DFT results

compound, symmetry, theory, result
CdO6SnTe, "P312, #149", r²SCAN+rVV10, DOS effective mass of electrons mde 0.27 mₑ; electron effective mass in the lightest direction 0.26 mₑ; maximum directional electron effective mass 0.30 mₑ; vertical energy gap from the conduction band edge to the next band up 4.27 eV; DOS effective mass md* for holes 6.00 mₑ; hole effective mass in the lightest direction 2.02 mₑ
orthorhombic distrontium germanide, "Pnma, #62", r²SCAN+rVV10, DOS effective mass of electrons mde 0.345 mₑ; electron effective mass in the lightest direction 0.14 mₑ; maximum directional electron effective mass 0.623 mₑ; vertical energy gap from the conduction band edge to the next band up 0.37 eV; DOS effective mass md* for holes 1.748 mₑ; hole effective mass in the lightest direction 0.419 mₑ
As2Mg4S, "Fd-3m, #227", r²SCAN+rVV10, DOS effective mass of electrons mde 0.22 mₑ; electron effective mass in the lightest direction 0.23 mₑ; maximum directional electron effective mass 0.23 mₑ; vertical energy gap from the conduction band edge to the next band up 2.33 eV; DOS effective mass md* for holes 1.81 mₑ; hole effective mass in the lightest direction 0.85 mₑ
sulvanite Cu3NbS4, P-43m, r²SCAN+rVV10, DOS effective mass of electrons mde 2.69 mₑ; electron effective mass in the lightest direction 1.24 mₑ; maximum directional electron effective mass 1.24 mₑ; vertical energy gap from the conduction band edge to the next band up 0.69 eV; DOS effective mass md* for holes 2.15 mₑ; hole effective mass in the lightest direction 0.95 mₑ
MnCl3 (manganic chloride), "R3, #146", r²SCAN+rVV10, DOS effective mass of electrons mde 20.52 mₑ; electron effective mass in the lightest direction 16.21 mₑ; maximum directional electron effective mass 27.46 mₑ; vertical energy gap from the conduction band edge to the next band up 0.08 eV; DOS effective mass md* for holes 26.83 mₑ; hole effective mass in the lightest direction 15.27 mₑ
Br4MoO2Zn, "C2, #5", r²SCAN+D4, DOS effective mass of electrons mde 5.19 mₑ; minimum interband spacing to the next-higher band over near-edge electron states 0.00 eV; electron effective mass in the lightest direction 4.46 mₑ; maximum directional electron effective mass 8.91 mₑ; vertical energy gap from the conduction band edge to the next band up 0.07 eV; DOS effective mass md* for holes 4.11 mₑ
O6PaSr2Y, "Fm-3m, #225", DFT-r2SCAN, DOS effective mass of electrons mde 33.83 mₑ; vertical energy gap from the conduction band edge to the next band up 0.01 eV; DOS effective mass md* for holes 13.09 mₑ; hole effective mass in the lightest direction 1.01 mₑ; hole effective mass in the heaviest direction 1.01 mₑ; energy separation between the highest and second-highest valence bands at the VBM k-point 0.11 eV
As2Mn2Zn, "Cm, #8", DFT-r2SCAN, DOS effective mass of electrons mde 1.96 mₑ; electron effective mass in the lightest direction 0.43 mₑ; maximum directional electron effective mass 2.57 mₑ; vertical energy gap from the conduction band edge to the next band up 0.29 eV; DOS effective mass md* for holes 2.63 mₑ; hole effective mass in the lightest direction 0.15 mₑ
CdI2S3Sb2, "C2/m, #12", r²SCAN+D4, DOS effective mass of electrons mde 1.20 mₑ; minimum interband spacing to the next-higher band over near-edge electron states 0.36 eV; electron effective mass in the lightest direction 0.17 mₑ; maximum directional electron effective mass 4.49 mₑ; vertical energy gap from the conduction band edge to the next band up 0.44 eV; DOS effective mass md* for holes 2.05 mₑ
PbSb2O6-type calcium metaantimonate, "P-31m, #162", DFT-r2SCAN, DOS effective mass of electrons mde 0.421 mₑ; electron effective mass in the lightest direction 0.377 mₑ; maximum directional electron effective mass 0.558 mₑ; vertical energy gap from the conduction band edge to the next band up 3.13 eV; DOS effective mass md* for holes 7.533 mₑ; hole effective mass in the lightest direction 2.583 mₑ
PbBr2 (plumbous bromide), "Pnnm, #58", r²SCAN+rVV10, DOS effective mass of electrons mde 0.68 mₑ; electron effective mass in the lightest direction 0.33 mₑ; maximum directional electron effective mass 0.59 mₑ; vertical energy gap from the conduction band edge to the next band up 0.14 eV; DOS effective mass md* for holes 1.69 mₑ; hole effective mass in the lightest direction 0.89 mₑ
Ca2GaSeBr5, P3m1, r²SCAN+rVV10, DOS effective mass of electrons mde 0.46 mₑ; electron effective mass in the lightest direction 0.17 mₑ; vertical energy gap from the conduction band edge to the next band up 3.30 eV; DOS effective mass md* for holes 5.03 mₑ; hole effective mass in the lightest direction 2.46 mₑ; energy separation between the highest and second-highest valence bands at the VBM k-point 0.00 eV
ordered MnSe0.5S0.5, "P6_3/mmc, #194", DFT-r2SCAN, DOS effective mass of electrons mde 1.74 mₑ; electron effective mass in the lightest direction 0.79 mₑ; maximum directional electron effective mass 0.90 mₑ; vertical energy gap from the conduction band edge to the next band up 0.32 eV; DOS effective mass md* for holes 0.86 mₑ; hole effective mass in the lightest direction 0.51 mₑ
orthorhombic bismuth metasilicate, "Cmc2_1, #36", DFT-r2SCAN, DOS effective mass of electrons mde 0.68 mₑ; electron effective mass in the lightest direction 0.37 mₑ; maximum directional electron effective mass 3.24 mₑ; vertical energy gap from the conduction band edge to the next band up 1.08 eV; DOS effective mass md* for holes 2.11 mₑ; hole effective mass in the lightest direction 0.74 mₑ
AgSeTl, "Pnma, #62", r²SCAN+rVV10, DOS effective mass of electrons mde 0.65 mₑ; electron effective mass in the lightest direction 0.20 mₑ; maximum directional electron effective mass 0.45 mₑ; vertical energy gap from the conduction band edge to the next band up 0.00 eV; DOS effective mass md* for holes 1.63 mₑ; hole effective mass in the lightest direction 0.53 mₑ
Bi3ClO2S2, "I4mm, #107", r²SCAN+D4, DOS effective mass of electrons mde 1.06 mₑ; minimum interband spacing to the next-higher band over near-edge electron states 0.33 eV; electron effective mass in the lightest direction 0.15 mₑ; vertical energy gap from the conduction band edge to the next band up 0.38 eV; DOS effective mass md* for holes 0.86 mₑ; minimum splitting between the top two valence bands near the VBM 0.63 eV